{"formula": "a-HfO2 slab with 6.7 surface OH per nm²", "case": "reaction O-H* + HfCp(OMe)3 → O-Hf(C5H5)(OMe)2* + MeOH (HfCp(OMe)3 = (cyclopentadienyl)trimethoxohafnium) at a full inhibitor layer of aniline (bound by aniline + OH* → C6H6N* + H2O; 4.2 per nm²), at a gas pressure of 10 Pa, in a 1.19 nm² simulation cell", "xc": "transition-state theory on rev-vdW-DF2//r2SCAN+rVV10", "remark": "not checked against measurements; a surface atom is drawn up, over an unknown barrier; an unconfirmed saddle; one patch of a glass that a learned potential made; with estimated vibrations", "log10 of the net rate per site in s⁻¹, ignoring competing reactions (150 °C)": -26.2, "log10 of the net rate per site in s⁻¹, ignoring competing reactions (250 °C)": -22.6, "log10 of the net rate per site in s⁻¹, ignoring competing reactions (350 °C)": -20.1}